Relaxed structures from a DFT study of Si on N's site at the coherent twin boundary through the cations on (111) in HfN (Fm-3m)

They can include metastable forms and reference structures, such as a clean host or a free molecule. Learned potentials proposed many of the starting structures, and made any amorphous part.

A guest at one site (Hf126N125Si), relaxed in r2SCAN:
252
Lattice="9.6 0 0 -4.8 8.3139 0 0 0 36.7369" pbc="T T T"
Hf 4.8 0.936 1.271
Hf 1.691 0.976 1.334
Hf 7.909 0.976 1.334
Hf 0 3.678 1.254
Hf 3.211 3.689 1.271
Hf 6.389 3.689 1.271
Hf 4.8 6.362 1.334
Hf -1.615 6.475 1.254
Hf 1.615 6.475 1.254
N -1.588 4.626 2.548
N 1.588 4.626 2.548
N 0 7.376 2.548
N 0 1.874 2.614
N 3.232 1.866 2.616
N 6.368 1.866 2.616
N 4.8 4.582 2.616
N -3.177 7.377 2.614
N 3.177 7.377 2.614
Hf 0 0 3.857
Hf -1.609 2.794 3.886
Hf 1.609 2.794 3.886
Hf 4.8 2.771 3.899
Hf -3.185 5.523 3.886
Hf 0 5.543 3.891
Hf 3.185 5.523 3.886
Hf -1.576 8.31 3.886
Hf 1.576 8.31 3.886
N 1.591 0.919 5.206
N 4.8 0.925 5.231
N 8.009 0.919 5.206
N 0 3.677 5.21
N 3.201 3.694 5.231
N 6.399 3.694 5.231
N -1.615 6.475 5.21
N 1.615 6.475 5.21
N 4.8 6.477 5.206
Hf 3.201 1.848 6.508
Hf 6.4 1.848 6.508
Hf 0 1.855 6.515
Hf -1.591 4.624 6.497
Hf 1.591 4.624 6.497
Hf 4.8 4.618 6.508
Hf -3.194 7.386 6.515
Hf 0 7.38 6.497
Hf 3.194 7.386 6.515
N 0 0 7.751
N 3.203 0 7.76
N 6.397 0 7.76
N -1.601 2.774 7.76
N 1.601 2.774 7.76
N 4.8 2.771 7.764
N -3.199 5.54 7.76
N 0 5.543 7.768
N 3.199 5.54 7.76
Hf 1.6 0.924 9.147
Hf 4.8 0.924 9.147
Hf 8 0.924 9.147
Hf 0 3.695 9.146
Hf 3.2 3.695 9.147
Hf 6.4 3.695 9.147
Hf -1.6 6.467 9.146
Hf 1.6 6.467 9.146
Hf 4.8 6.466 9.147
N 0 0 10.53
N -1.598 2.771 10.533
N 1.598 2.771 10.533
N 4.8 2.771 10.534
N -3.2 5.545 10.533
N 0 5.543 10.534
N 3.2 5.545 10.533
N -1.601 8.312 10.533
N 1.601 8.312 10.533
Hf 0 1.847 11.795
Hf 3.2 1.847 11.79
Hf 6.4 1.847 11.79
Hf -1.601 4.618 11.791
Hf 1.601 4.618 11.791
Hf 4.8 4.619 11.79
Hf -3.201 7.39 11.795
Hf 0 7.391 11.791
Hf 3.201 7.39 11.795
N 1.602 0.925 13.078
N 4.8 0.924 13.08
N 7.998 0.925 13.078
N 0 3.698 13.079
N 3.2 3.695 13.08
N 6.4 3.695 13.08
N -1.597 6.465 13.079
N 1.597 6.465 13.079
N 4.8 6.464 13.078
Hf 0 0 14.403
Hf 3.198 0 14.405
Hf 6.402 0 14.405
Hf -1.599 2.769 14.405
Hf 1.599 2.769 14.405
Hf 4.8 2.771 14.403
Hf -3.201 5.545 14.405
Hf 0 5.543 14.409
Hf 3.201 5.545 14.405
N 0 1.847 15.709
N 3.202 1.848 15.707
N 6.398 1.848 15.707
N -1.601 4.618 15.705
N 1.601 4.618 15.705
N 4.8 4.617 15.707
N -3.2 7.39 15.709
N 0 7.392 15.705
N 3.2 7.39 15.709
Hf 1.6 0.924 17
Hf 4.8 0.922 17
Hf 8 0.924 17
Hf 0 3.697 17
Hf 3.198 3.696 17
Hf 6.402 3.696 17
Hf -1.598 6.465 17
Hf 1.598 6.465 17
Hf 4.8 6.467 17
N 0 0 18.305
N 3.199 0 18.305
N 6.401 0 18.305
N -1.6 2.771 18.305
N 1.6 2.771 18.305
N 4.8 2.771 18.302
N -3.2 5.543 18.305
N 0 5.543 18.309
N 3.2 5.543 18.305
Hf 0 1.847 19.611
Hf 3.202 1.849 19.611
Hf 6.398 1.849 19.611
Hf -1.602 4.618 19.611
Hf 1.602 4.618 19.611
Hf 4.8 4.616 19.611
Hf -3.2 7.39 19.611
Hf 0 7.392 19.611
Hf 3.2 7.39 19.611
N 1.6 0.924 20.902
N 4.8 0.922 20.906
N 8 0.924 20.902
N 0 3.697 20.903
N 3.199 3.696 20.906
N 6.401 3.696 20.906
N -1.598 6.465 20.903
N 1.598 6.465 20.903
N 4.8 6.466 20.902
Hf 0 0 22.208
Hf 3.198 0 22.206
Hf 6.402 0 22.206
Hf -1.599 2.769 22.206
Hf 1.599 2.769 22.206
Hf 4.8 2.771 22.202
Hf -3.201 5.545 22.206
Hf 0 5.543 22.208
Hf 3.201 5.545 22.206
N 0 1.85 23.532
N 3.203 1.849 23.531
N 6.397 1.849 23.531
N -1.6 4.619 23.531
N 1.6 4.619 23.531
N 4.8 4.615 23.531
N -3.198 7.389 23.532
N 0 7.39 23.531
N 3.198 7.389 23.532
Hf 1.6 0.923 24.816
Hf 4.8 0.923 24.82
Hf 8.001 0.923 24.816
Hf 0 3.695 24.821
Hf 3.199 3.696 24.82
Hf 6.401 3.696 24.82
Hf -1.6 6.467 24.821
Hf 1.6 6.467 24.821
Hf 4.8 6.467 24.816
N 0 0 26.081
N 3.199 0.001 26.078
N 6.401 0.001 26.078
N 1.6 2.769 26.078
N 4.8 2.771 26.076
N 8 2.769 26.078
N 0 5.543 26.077
N 3.202 5.543 26.078
N 6.398 5.543 26.078
Hf 0 1.848 27.464
Hf 3.2 1.847 27.465
Hf 6.4 1.847 27.465
Hf -1.6 4.619 27.464
Hf 1.6 4.619 27.464
Hf 4.8 4.619 27.465
Hf -3.2 7.39 27.464
Hf 0 7.39 27.464
Hf 3.2 7.39 27.464
N 4.8 2.771 28.843
N 0 5.543 28.847
N 0 0 28.86
N 3.203 0 28.851
N 6.397 0 28.851
N -1.601 2.774 28.851
N 1.601 2.774 28.851
N -3.199 5.54 28.851
N 3.199 5.54 28.851
Hf 1.606 0.927 30.096
Hf 4.8 0.934 30.113
Hf 7.994 0.927 30.096
Hf 0 3.696 30.103
Hf 3.209 3.69 30.113
Hf 6.391 3.69 30.113
Hf -1.6 6.466 30.103
Hf 1.6 6.466 30.103
Hf 4.8 6.459 30.096
N 0 1.837 31.405
N 3.185 1.839 31.401
N 6.415 1.839 31.401
N -1.599 4.62 31.379
N 1.599 4.62 31.379
N 4.8 4.636 31.401
N -3.209 7.395 31.405
N 0 7.388 31.379
N 3.209 7.395 31.405
Hf 3.224 0.004 32.725
Hf 6.376 0.004 32.725
Hf 1.615 2.791 32.725
Hf 4.8 2.771 32.72
Hf 7.985 2.791 32.725
Hf 0 5.543 32.712
Hf 3.191 5.52 32.725
Hf 6.409 5.52 32.725
Hf 0 0 32.754
N 1.623 0.937 33.996
N 7.977 0.937 33.996
N 0 3.732 33.994
N -1.568 6.448 33.994
N 1.568 6.448 33.994
N 4.8 6.44 33.996
N 4.8 0.938 34.063
N 3.212 3.688 34.063
N 6.388 3.688 34.063
Hf 0 1.952 35.276
Hf -1.589 4.625 35.34
Hf 1.589 4.625 35.34
Hf -3.109 7.338 35.276
Hf 3.109 7.338 35.276
Hf 0 7.378 35.34
Hf 3.185 1.839 35.357
Hf 6.415 1.839 35.357
Hf 4.8 4.636 35.357
Si 0 0 36.674
N 3.255 0 36.674
N 6.345 0 36.674
N -1.627 2.819 36.674
N 1.627 2.819 36.674
N 4.8 2.771 36.658
N -3.173 5.495 36.674
N 0 5.543 36.689
N 3.173 5.495 36.674
